Computed values

rev-vdW-DF2 gives GeSn₄S₇Se₃ (P3m1) (same cell size and shape as ZrSn₄S₇Se₃) a calculated band gap Eg of 0.21 eV.

HSE06+D3 predicts that GeI₃ (R3̄) (biaxial ε∥ = +1.5%, (101̄0) plane) has a calculated band gap Eg of 2.92 eV.

HSE gives Mg₂ZnHgSSe₃ (Pm) (pressure: 4 GPa) a calculated band gap Eg of 2.04 eV.

HSE gives Sr4Zn (I4/mmm) (-1.2% biaxial strain in the (100) plane) a calculated band gap Eg of 0.00 eV.

HSE12s predicts that CoNi4 (I4/mmm) (on the lattice of RhNi4) has a calculated band gap Eg of 0.00 eV.

GGA-PBEsol predicts that CoAg7 (I4/mmm) has a calculated band gap Eg of 0.00 eV.

evGW0@r²SCAN gives LiTaRuSi (F4̄3m) a calculated band gap Eg of 0.76 eV.

rVV10 gives C₄H₁₂F₄O₂Se₂Sn₂ (P1̄) (uniaxial [100] strain of +2.4%, laterally clamped) a calculated band gap Eg of 3.42 eV.